## GaIn2O6Y (space group R3), neutral Ga on the Y site (GaY), 40-atom cell, chemical potentials of the pure elements
DFT (PBE) results
defect formation energy: 4.86 eV

## Ge3Si (space group P-1), neutral Ge interstitial, 32-atom cell, Ge-rich
DFT-LDA results
remark: doubtful
defect formation energy: 3.40 eV

## HfS4Sn (space group P-3m1), neutral Hf monovacancy (VHf), 24-atom cell, chemical potentials of the pure elements
DFT (PBEsol) results
remark: doubtful: it includes the strain energy of another functional's geometry
defect formation energy: 9.26 eV

## MgO3Zn2 (space group P3m1), neutral Zn monovacancy (VZn) (site 2 of 4), 36-atom cell, chemical potentials of the pure elements
vdW-DF-cx results
remark: doubtful: it includes the strain energy of another functional's geometry
defect formation energy: 6.23 eV

## AgCrTe2 (space group R3m), neutral Te-on-Cr antisite, 28-atom cell, from the pure elements
PET-OMat-S (machine-learned potential) results
defect formation energy: 1.34 eV

## antifluorite dipotassium oxide, neutral O monovacancy (VO), supercell size: 48 atoms, chemical potential limit: K-rich
r2SCAN+D4 results
defect formation energy: 1.45 eV

## ordered Ga0.5Al0.5N (space group P3m1), neutral N monovacancy (VN) (next to 3 Al and 1 Ga), 36-atom cell, chemical potentials of the pure elements
DFT (PBEsol) results
defect formation energy: 5.50 eV

## Mo2NbS8W (space group P3m1), neutral S monovacancy (VS) (site 6 of 8), 36-atom cell, chemical potentials of the pure elements
rev-vdW-DF2 results
remark: doubtful: it includes the strain energy of another functional's geometry
defect formation energy: 3.38 eV

## Na2CdSiO4 (space group C2221), neutral O vacancy (site 2 of 2), 32-atom cell, from the pure elements
DFT (PBEsol) results
defect formation energy: 4.38 eV

## MgCdZn2O4 (space group P1), neutral Zn interstitial, 32-atom cell, from the pure elements
DFT (PBEsol) results
defect formation energy: 2.53 eV

## CrGeTe3 (space group R-3), neutral Cr self-interstitial (Cr_i), 30-atom cell, chemical potentials of the pure elements
rev-vdW-DF2 results
defect formation energy: 0.90 eV

## τ-boride B6Co20Ti3, neutral Co self-interstitial (Co_i), 29-atom cell, chemical potentials of the pure elements
AM05 results
remark: doubtful: it includes the strain energy of another functional's geometry
defect formation energy: 1.36 eV

## Al6As2PSb3 (space group Pm), neutral As on the Al site (AsAl) (site 4 of 6), 48-atom cell, chemical potentials of the pure elements
DFT (PBEsol) results
defect formation energy: 1.56 eV

## protactinium tetrabromide (space group I41/amd), neutral Pa self-interstitial (Pa_i), supercell size: 30 atoms, chemical potential limit: Br-rich
DFT (PBEsol) results
defect formation energy: 8.98 eV

## AsAuCa (space group P63/mmc), neutral Au monovacancy (VAu), 24-atom cell, chemical potentials of the pure elements
DFT (r2SCAN) results
remark: doubtful
defect formation energy: 0.58 eV

## Al2GaInO6 (space group R3), neutral Ga monovacancy (VGa), 40-atom cell, chemical potentials of the pure elements
PET-OMat-S+D3(BJ) (machine-learned potential) results
defect formation energy: 8.38 eV

## MnFeAuAl (space group F-43m), neutral Mn vacancy, 32-atom cell, from the pure elements
SevenNet-0 (machine-learned potential) results
defect formation energy: 0.03 eV

## Ge5PbSi4 (space group Cm), neutral Pb on the Si site (PbSi) (site 4 of 4), 30-atom cell, chemical potentials of the pure elements
DFT-LDA results
remark: doubtful: it includes the strain energy of another functional's geometry
defect formation energy: 0.30 eV

## Sn2GeSi5 (space group Amm2), neutral Sn vacancy (next to 4 Si), 32-atom cell, from the pure elements
DFT-LDA results
remark: doubtful: it includes the strain energy of another functional's geometry
defect formation energy: 2.87 eV

## S4Se2W3 (space group P3m1), neutral S monovacancy (VS) (site 1 of 4), 36-atom cell, chemical potentials of the pure elements
PBE+D3(BJ) results
defect formation energy: 3.56 eV

## BaAl4 (space group I4/mmm), neutral Ba vacancy, 45-atom cell, Al-rich
DFT-LDA results
remark: doubtful: it includes the strain energy of another functional's geometry
defect formation energy: 2.11 eV

## LiPd2Sn (space group Fm-3m), neutral Sn-on-Li antisite, 32-atom cell, from the pure elements
PET-MAD-S 1.6 (machine-learned potential) results
defect formation energy: 1.56 eV

## 4H-copper, neutral interstitial B atom (B_i), 36-atom cell, chemical potentials of the pure elements
rSCAN results
remark: doubtful: it includes the strain energy of another functional's geometry
defect formation energy: 1.96 eV

## W2Mo2S5Se3 (space group P3m1), neutral W vacancy (site 1 of 2), 36-atom cell, from the pure elements
DFT (PBE) results
remark: doubtful: it includes the strain energy of another functional's geometry
defect formation energy: 6.00 eV

## gamma-germanium(IV) nitride (space group Fd-3m), neutral N monovacancy (VN), supercell size: 28 atoms, chemical potential limit: N-rich
PET-MAD-S 1.6 (machine-learned potential) results
defect formation energy: 2.21 eV

## ordered CdSe0.4Te0.6 (space group Cm), neutral Cd on the Te site (CdTe) (site 3 of 3), 30-atom cell, chemical potentials of the pure elements
DFT (r2SCAN) results
remark: doubtful: it includes the strain energy of another functional's geometry
defect formation energy: 2.96 eV

## HfO8TiZr2 (space group P-42m), neutral Ti self-interstitial (Ti_i), 24-atom cell, chemical potentials of the pure elements
DFT (PBE) results
remark: doubtful: it includes the strain energy of another functional's geometry
defect formation energy: 2.01 eV

## AsNbPTa (space group Imm2), neutral P monovacancy (VP), 36-atom cell, chemical potentials of the pure elements
DFT (PBE) results
defect formation energy: 4.39 eV

## ordered Hf0.5Ti0.5W2 (space group F-43m), neutral W on the Hf site (WHf), 24-atom cell, chemical potentials of the pure elements
AM05 results
remark: doubtful: it includes the strain energy of another functional's geometry
defect formation energy: 1.87 eV

## AlInNSb (space group P3m1), neutral Sb on the Al site (SbAl), 36-atom cell, chemical potentials of the pure elements
DFT (PBEsol) results
remark: doubtful
defect formation energy: 2.05 eV

## CdH4O4Zn (space group P2/m), neutral H monovacancy (VH) (site 2 of 2), 30-atom cell, chemical potentials of the pure elements
DFT-LDA results
remark: doubtful: it includes the strain energy of another functional's geometry
defect formation energy: 2.69 eV

## Ba3HfO9Ti2 (space group Pmm2), neutral Ba monovacancy (VBa) (site 2 of 2), 30-atom cell, chemical potentials of the pure elements
MACE-MPA-0+D3(BJ) (machine-learned potential) results
defect formation energy: 9.02 eV